DFT results

According to OFR2, TaIrO4 (space group I41md, No. 109) (remark: doubtful: it includes the strain energy of another functional's geometry) has a formation energy from the elements of -1.94 eV per atom.

According to SG4, SnTi (space group I4/mmm, No. 139) has a mean atomic volume of 21.0 Å3/atom.

At the LDA (VWN) level, RhRu6Ti (space group Fm-3m, No. 225) shows a computed band gap E_g of 0.00 eV.

At the DFT (r2SCAN) level, AlCa2Sr (space group P4/mmm, No. 123) shows an intrinsic resistivity at 300 K of 25.7 μΩ-cm.

At the r²SCAN+rVV10 level, Ni6Rh3ScY2 (space group C2/m, No. 12) shows a density of states N(E) averaged over approximately E_F ± 0.4 eV of 0.743 states/eV per atom, a degree of spin polarisation around E_F of -41.12 %, a maximum local spin moment of 0.602 Bohr magnetons and a formation energy referenced to the P4/mmm phases of ScRhNi2 and YRhNi2 of 6.582 meV/atom.

At the r²SCAN+rVV10 level, AlSiTe3 (space group P-31m) shows a density of 4.986 g cm⁻³, an average nearest-neighbor distance ⟨d_NN⟩ of 2.530 Å, a unit cell dimension a of 6.863 Å, a c-axis lattice parameter of 7.150 Å and an avg. NN distance at the Si site (4 neighbors) of 2.453 Å.

At the PET-MAD-S 1.6 (machine-learned potential) level, InAl2P3 (space group P3m1) (+0.5% biaxial strain in the (0001) plane) shows a mean atomic volume of 22.3 Å3/atom.

According to DFT-PBEsol, Ag2LaSrSi2 (space group P-3m1, No. 164) has an elastic stiffness coefficient c33 of 70.37 GPa, an elastic stiffness coefficient c44 of 36.36 GPa, a free-carrier plasma energy averaged over all directions of 3.109 eV, a ħω_p,ab of 3.721 eV, an unscreened plasma frequency along c of 1.143 eV and an orientationally averaged ρλ figure of merit of 25.43 10⁻¹⁶ Ω m².